According to r2SCAN, rhombohedral Ga2NaCsH8 [R-3] has an in-plane (ab) electron effective mass of 0.60 m_e and a me*[001] of 0.72 m_e.
According to r2SCAN+U+rVV10, CrSn3Br2Cl6 [C2/m] has an electron effective mass along b of 1.1 m_e, an electron effective mass along a direction 16° from [001] of 1.6 m_e and an effective electron mass at 16° to the a* axis of 3.5 m_e.
At the r2SCAN+rVV10 level, orthorhombic CuLaBaSe3 [Pnma] shows an electron effective mass along b of 0.39 m_e, a me*[001] of 0.88 m_e and an effective mass of electrons along the crystallographic a axis of 0.93 m_e.
According to r2SCAN, rhombohedral TiMg2Y3S8 [R-3m] has an in-plane (ab) electron effective mass of 1.2 m_e and a me*[001] of 0.79 m_e.
According to r2SCAN+rVV10, C16H24O6 [P-1] has an effective electron mass along a direction 14° from [010] of 1.8 m_e and an effective electron mass at 21° to the a* axis of 4.7 m_e.
According to r2SCAN+rVV10, rhombohedral Bi2HgK2Cs2 [R-3m] has an in-plane (ab) electron effective mass of 0.27 m_e and a me*[001] of 0.28 m_e.
According to r2SCAN, trigonal Eu2H3I [P-3m1] has an in-plane (ab) electron effective mass of 0.73 m_e and a me*[001] of 0.48 m_e.
At the r2SCAN level, rhombohedral SnMgY2O6 [R3] shows an in-plane (ab) electron effective mass of 0.52 m_e and a me*[001] of 0.43 m_e.
According to r2SCAN+rVV10, monoclinic C3H3NO2S2 [P21/c] has an effective mass of electrons at an angle of 15° to the normal of the ab plane of 3.9 m_e, an effective electron mass at 15° to the a direction of 15 m_e and an electron effective mass along b of 24 m_e.
At the r2SCAN+rVV10 level, trigonal PuLi2Cs3Br9 [P-3m1] shows a me*[001] of 14 m_e.
At the r2SCAN level, Na2[B(OH)4]Cl [P4/nmm] shows an in-plane (ab) electron effective mass of 0.51 m_e and a me*[001] of 0.50 m_e.
According to r2SCAN, K2EuWO4(PO4) [Ibca] has an effective mass of electrons along the crystallographic a axis of 26 m_e and an electron effective mass along b of 44 m_e.
According to r2SCAN+rVV10, tetragonal Li2Rb2SeS [P4mm] has an in-plane (ab) electron effective mass of 0.35 m_e and a me*[001] of 0.29 m_e.
At the r2SCAN+U level, orthorhombic Mn2MgPbF8 [Cmmm] shows an effective mass of electrons along the crystallographic a axis of 0.77 m_e, an electron effective mass along b of 1.1 m_e and a me*[001] of 1.3 m_e.
According to r2SCAN, rhombohedral Au3YF12 [R-3c] has an in-plane (ab) electron effective mass of 4.1 m_e and a me*[001] of 4.5 m_e.
According to r2SCAN, wurtzite beryllium telluride has an in-plane (ab) electron effective mass of 0.27 m_e and a me*[001] of 1.3 m_e.
At the r2SCAN+rVV10 level, Ba2SiS4 [Pnma] shows an electron effective mass along b of 0.40 m_e, a me*[001] of 0.89 m_e and an effective mass of electrons along the crystallographic a axis of 3.1 m_e.
At the r2SCAN+rVV10 level, CH2N4 [P1] shows an effective mass mn* for electrons 18° away from [111] of 1.3 m_e, an effective mass mn* for electrons 4° away from [1−11] of 2.1 m_e and an effective electron mass at 22° to the a direction of 4.8 m_e.
At the r2SCAN level, rhombohedral InTl3Na4O8 [R-3m] shows an in-plane (ab) electron effective mass of 0.27 m_e and a me*[001] of 0.31 m_e.
According to r2SCAN+rVV10, monoclinic BaSiAs2 [C2/c] has an effective mass of electrons at an angle of 3° to the normal of the ab plane of 0.84 m_e and a me* perpendicular to that axis of 0.31 m_e.
According to r2SCAN, Mn2SiS4 olivine has an electron effective mass along b of 0.69 m_e, an effective mass of electrons along the crystallographic a axis of 1.3 m_e and a me*[001] of 2.0 m_e.
According to r2SCAN, KBaPdH3 [P63/mmc] has an in-plane (ab) electron effective mass of 4.9 m_e and a me*[001] of 0.27 m_e.
At the r2SCAN level, YPtF7 [P21/c] shows an electron effective mass along a direction 12° from [001] of 3.3 m_e, an effective electron mass at 12° to the a* axis of 11 m_e and an electron effective mass along b of 16 m_e.
According to r2SCAN+rVV10, Tl2Sc2SnSe6 [C2/m] has an effective electron mass at 2° to the a direction of 0.42 m_e, an electron effective mass along b of 0.48 m_e and an effective mass of electrons at an angle of 2° to the normal of the ab plane of 3.5 m_e.